Computed values

Task: estimate the r²SCAN result for C on Zn's site in zinc-blende ZnSe (F-43m) (remark: this charge state isn't settled).
Answer: C local moment for q = +1 (PAW sphere) 0.38 μB, C local moment for q = -1 (PAW sphere) 0.34 μB and C local moment for q = -3 (PAW sphere) 0.38 μB